Calculated properties

We ran r²SCAN on HSE06 geometries on the complex formed by Ga-site Li and Ga-site Hf in beta-Ga2O3 (charge 0, spin 1/2, on the Ga site with 6 O at a mean 2.00 Å and the Ga site with 6 O at a mean 2.00 Å, about C1 symmetry, nucleus: Ga with 4 O at 1.81 to 1.90 Å, 1.9 Å from the atom with the most spin) (remark: the isotropic part lacks core polarization; in a test radical the isotropic part was over 25% off the all-electron value) and found that its gallium-69 contact hyperfine constant is -86.7 MHz and its dipolar hyperfine coupling T(⁶⁹Ga) (A∥ = A_iso + 2T) is 2.25 MHz.
When V_O in a-InGaZnO4 (cooling rate 3 K/ps) (site-averaged) is calculated with r²SCAN (remark: a learned potential made the glass; not checked against measurements), the lowest single-hop vacancy migration barrier, charge +2 is 0.72 eV.